Computed values

Calculations on an Al-for-Mo substitution (Al_Mo) in AlB2-type MoB2 (substitution level 1/8) with optPBE-vdW yield an energy of substitution of 0.6 eV.
Calculations on a (100) slab of orthorhombic Pd5In2Ge [Pbam] (5.6 Å thick film) with r²SCAN yield a specific surface energy of 1.1 J/m2.